First-principles data

## V-Au compound V8Au (space group I4/mmm), (100) slab, film thickness 17.7 Å
HSE results
remark: doubtful: a missing or small moment may come from starting with too little spin, or none
density of states within about 0.2 eV of the Fermi level: 0.802 states/eV per atom

## Ba-Ir-Rh-In compound BaIrRh2In4 (space group R-3m), (10-10) slab, film thickness 6.5 Å
r²SCAN results
density of states within about 0.2 eV of the Fermi level: 0.646 states/eV per atom